Task: estimate the r2SCAN result for Zn₃BeTe₄ (P4̄3m, cubic).
Answer: lowest zone-centre optic mode frequency (negative when imaginary) 60.07 cm⁻¹, ε∞ (isotropic average) 7.578, isotropically averaged refractive index n(λ → ∞) 2.753 and ne − no 0.000

Task: estimate the HSE06 result for AuMn₂Ge (P4/mmm, tetragonal).
Answer: calculated band gap 0.00 eV